Computed values

aminated monoclinic HfO2(001) slab with 3.8 NH2 and 3.8 OH per nm², both in bridge sites, C atom (bonded to H and 2 C) of intact adsorbed acetylacetone (enol), coverage 0.95 per nm² / PBEsol ΔSCF on r2SCAN+rVV10 geometries (remark: not checked against measurements; the surface is metastable, as it has a lower form; at best metastable, as a reacted form is lower) / C 1s core-level shift (CLS) referenced to the C with H and 2 C as bonded neighbors in an isolated Hacac molecule: -0.35 eV
amorphous In-Ga-Zn-O (In:Ga:Zn = 1:4:1), O atom (bonded to 2 Ga and 2 Zn; 3.78 Å from the defect) at interstitial H (charge +1; as a hydroxyl; nearest metals Ga at 2.3 Å, Zn at 2.4 Å, Zn at 2.4 Å, Ga at 2.7 Å and Ga at 3.0 Å) / HSE06 on r2SCAN geometries (remark: such values missed their lab check; a learned potential made the glass) / ¹⁷O quadrupolar coupling constant C_Q: 3.08 MHz